Calculated properties

Within PBEsol, lithium zirconium tungsten oxide (Li2ZrWO6) (P4/m, no. 83) is found to have a bulk modulus B_0 of 143 GPa.